Computed values

compound  symmetry  system  theory  remark  result
HfZr32Te31  #8  -  DFT-r2SCAN  -  mass density 7.38 g cm⁻³; energy above the lowest-energy combination of other phases 72 meV per atom; E_coh per atom 4.98 eV atom⁻¹; DOS at EF 0.40 per eV per atom
KBi(CO3)2  #15  (001) face  DFT-r2SCAN  -  surface formation energy 0.26 J/m²
SrCu4Au8  #139  neutral copper monovacancy  DFT-r2SCAN  -  change in net spin moment caused by a single vacancy 0.00 μB
MnGaSi  #139  -  DFT-HSE06  -  calculated energy gap 0.00 eV
Mn13Fe2  #2  (001) face  RPBE  relaxed again to a c axis 15% shorter than its try's  Ead of O using RPBE -1.22 eV; Ead of C using RPBE 1.44 eV; ΔE_C* − ΔE_O* (RPBE) 2.66 eV
TaCoB  #59  -  DFT-r2SCAN  -  cell volume per atom 10.8 Å³/atom
La8Ge5S  #82  -  DFT-r2SCAN  -  mass density 6.21 g cm⁻³; energy above the lowest-energy combination of other phases 39 meV per atom; E_coh per atom 4.97 eV atom⁻¹; DOS at EF 0.70 per eV per atom
Y4TlS2  #63  -  r²SCAN+rVV10  -  cell volume per atom 24.8 Å³/atom